Calculated properties

| compound | system | functional | remark | result |
|---|---|---|---|---|
| amorphous MoO3 slab with a surface OH density of 4.1 per nm², modeling the native oxide on molybdenum | reaction O-H* + Hf(MeCp)2Me2 → O-Hf(MeCp)Me2* + MeCpH (Hf(MeCp)2Me2 = dimethylbis(methylcyclopentadienyl)hafnium), 1.46 nm² cell, gas at 10 Pa | transition-state theory on r2SCAN+rVV10 | this method missed its lab check on sticking probabilities; an upper limit; from a constrained structure, not a true saddle; one patch of a glass that a learned potential made; with estimated vibrations | log10 of the net rate per site in s⁻¹, ignoring competing reactions (150 °C) -2.0; log10 of the net rate per site in s⁻¹, ignoring competing reactions (250 °C) -1.9; log10 of the net rate per site in s⁻¹, ignoring competing reactions (350 °C) -1.9; log10 of the net rate per site in s⁻¹, ignoring competing reactions (450 °C) -1.8 |
| bare TiN(100) | H2 adsorbed on a full inhibitor layer of octylphosphonic acid (bound by OctPO3H2 → PC8H18O3* + ½ H2; 5.0 per nm²), 1.78 nm² cell, gas at 10 Pa | transition-state theory on optB88-vdW//r2SCAN+rVV10 | r2SCAN+rVV10 missed its lab check on layers' densities and losses | log10 of the equilibrium fractional coverage by the intact molecule, ignoring reactions (250 °C) -10.0 |
| bare Mo(110) versus amorphous Ta2O5 with 4.7 OH per nm² | initial uptake of bis(cyclopentadienyl)dihydridomolybdenum with no inhibitor, precursor at 10 Pa | transition-state theory on r2SCAN+rVV10 (no better than guessing on published processes) | this method missed its lab check on sticking probabilities; first steps on ideal surfaces, not a film's selectivity; one patch of a glass that a learned potential made; the limits are for a further step that takes 1 s or no time; the slab has a lower form; this approach missed its lab check on selectivity; uptake on Mo(110) may be too high; uptake on Ta2O5 may be too low | lower limit of log10 of the uptake rate on Mo(110) over that on Ta2O5 (150 °C) 0.0; upper limit of log10 of the uptake rate on Mo(110) over that on Ta2O5 (150 °C) 6.5 |
| clean ruthenium (0001) surface | HfCl4 adsorbed on a full inhibitor layer of 1-octanethiol (bound by OctSH → C8H17S* + ½ H2; 5.7 per nm²), less one molecule per cell,, 1.57 nm² cell | optB88-vdW//r2SCAN+rVV10 | not checked against measurements; it binds more strongly between the inhibitors; the reference layer relaxed to a lower form | molecular adsorption energy (negative if bound) -0.48 eV |
| amorphous SiO2 surface with an OH density of 4.1 nm⁻² | reaction O-[C3H9Si]* + Ni(dmap)2 → O-Ni(dmap)* + [C3H9Si]dmap (Ni(dmap)2 = bis(1-dimethylamino-2-propoxo)nickel) at a full inhibitor layer of (dimethylamino)trimethylsilane (bound by SiMe3(NMe2) + H* → SiC3H9* + C2H7N; 2.8 per nm²), 1.45 nm² cell | optB88-vdW//r2SCAN+rVV10 | not checked against measurements; a higher saddle may lie on the way; crowded by its periodic images; one patch of a glass that a learned potential made; the slab has a lower form | activation barrier (from the adsorbed state) 2.72 eV |
| (2×1) oxygen-covered W(110) surface (½ ML in threefold sites) | bis(ethylcyclopentadienyl)ruthenium adsorbed on a full inhibitor layer of butanethiol (bound by BuSH → C4H9S* + ½ H2; 5.3 per nm²), less one molecule per cell,, 1.70 nm² cell | transition-state theory on r2SCAN+rVV10 | not checked against measurements; the reference layer relaxed to a lower form; with estimated vibrations | Arrhenius activation energy of molecular desorption (250 °C) 0.67 eV; log10 of the prefactor of molecular desorption in s⁻¹ (250 °C) 18.2; log10 of the rate constant of molecular desorption in s⁻¹ (150 °C) 10.3; log10 of the rate constant of molecular desorption in s⁻¹ (250 °C) 11.8; log10 of the rate constant of molecular desorption in s⁻¹ (350 °C) 12.8 |
| amorphous HfO2 with 6.7 OH per nm² | H2O adsorbed on a full inhibitor layer of butanoic acid (bound by nPrCOOH + OH* → C4H7O2* + H2O; 5.0 per nm²), 1.19 nm² cell | transition-state theory on HSE06-D3(BJ)//r2SCAN+rVV10 | r2SCAN+rVV10 missed its lab check on layers' densities and losses; one patch of a glass that a learned potential made | Arrhenius activation energy of molecular desorption (250 °C) 0.65 eV; log10 of the rate constant of molecular desorption in s⁻¹ (150 °C) 8.9; log10 of the rate constant of molecular desorption in s⁻¹ (250 °C) 10.4; log10 of the rate constant of molecular desorption in s⁻¹ (350 °C) 11.4; log10 of the rate constant of molecular desorption in s⁻¹ (450 °C) 12.0 |
| clean copper (111) surface | inhibitor layer of diethyl disulfide (bound by Et2S2 → 2 C2H5S*), 1.48 nm² cell, 0.7 molecules per nm² | r2SCAN+rVV10 | - | mean length of the S-Cu bonds to the surface 2.24 Å; mean Bader charge of a molecule's largest adsorbed fragment -0.36 e; change in the cell's dipole moment from the uninhibited surface (positive if its positive end points outward) 0.54 e Å |